Calculated properties

At the HSE12 level, the (0 1 0) surface of Ba2Sr3Pd (Immm) (film 11.9 angstroms in thickness) shows a calculated E_gap of 0.00 eV.